We ran PET-OMat-S (machine-learned potential) on GaAlAsSb (Pmm2) and found that its ΔH_f is -0.25 eV per atom. We ran r²SCAN on Ti5V3Si8 (Cmmm) (+2% uniaxial strain along [001]) and found that its a-axis length is 8.363 angstrom, its cell length b is 14.87 angstrom, its lattice constant c is 3.567 angstrom, its D_calc is 4.617 g cm⁻³, its mean nearest-neighbor separation is 2.554 angstrom and its shortest Si–neighbor distance in the first coordination shell is 2.527 angstrom. When NbSn2S3Se3 (P3m1) (-1.5% biaxial strain in the (0001) plane) is calculated with PBE+D3(BJ), the calculated VBM–CBM gap is 0.00 eV. When CoSi2 (P-3m1) is calculated with GGA-PBEsol, the calculated VBM–CBM gap is 0.00 eV. When LiNbO3-type magnesium metastannate (at 5 GPa) is calculated with GGA-PBEsol, the mean atomic volume is 10.9 Å³/atom. When NbMoS4 (R3m) (+0.8% uniaxial strain along [1-100]) is calculated with PBE+D3(BJ), the mean atomic volume is 17.7 Å³/atom. When Au3CuSn4 (P2/m) is calculated with GGA-PBEsol, the average DOS within approximately ±0.2 eV of the Fermi level is 0.333 states/eV per atom. When In2PAs (P-4m2) is calculated with SevenNet-l3i5 (machine-learned potential), the energy difference ΔE with respect to the P3m1 phase is -11.67 meV atom⁻¹.